DFT results

- Hf2AlN MAX phase in P63/mmc, hexagonal: DFT-HSE06 phonon mean free path at 50% cumulative lattice thermal conductivity at 300 K (BTE, HSE06) 83.8 nm, HSE06-BTE ratio of four-phonon to total scattering for heat-conducting modes at T = 300 K 7.3 %
- HfVSi in P4/nmm, tetragonal: DFT-r2SCAN intraband plasma energy at the r2SCAN level 3.85 eV, ρ(300 K) for 8 nm × 8 nm wire from r2SCAN 30.1 μΩ-cm, phonon contribution to the resistivity at 77 K (Ziman formula, r2SCAN meta-GGA) 1.52 μΩ-cm, Drude mean free time of electrons at 300 K from the r2SCAN functional 21.7 fs, temperature coefficient of the phonon-limited resistivity at 300 K in r2SCAN 0.402 % per K, ρ_max/ρ_min over crystal directions 2.29
- (10-14) RbScTe2 surface in R-3m, rhombohedral: DFT-r2SCAN specific surface energy 0.24 J m-2
- Fe4Co3 in R-3m: DFT-r2SCAN magnetization M 2.37 Bohr magnetons per atom
- InNb3O9 in P21/m, monoclinic: DFT-r2SCAN E_form -2.65 eV/atom
- (201) Mn6CoRu surface in Cmmm, orthorhombic: DFT-r2SCAN specific surface energy 2.24 J m-2
- (210) Cu2ZnSiTe2Se2 surface in C2, monoclinic: DFT-r2SCAN specific surface energy 0.41 J m-2
- D019 MoRh3: DFT-r2SCAN modulus of elasticity in shear 142 GPa, Young's modulus E 367 GPa
- (100) CaMnGeO4 surface in Pnma, orthorhombic: r2SCAN+U specific surface energy 1.05 J m-2
- orthorhombic SrCuO2: r2SCAN+U B0 101 GPa
- cubic pyrochlore Y2Ge2O7: DFT-HSE06 calculated energy gap 5.28 eV
- Na4SnO4 in P-1, triclinic: r2SCAN+rVV10 B0 56 GPa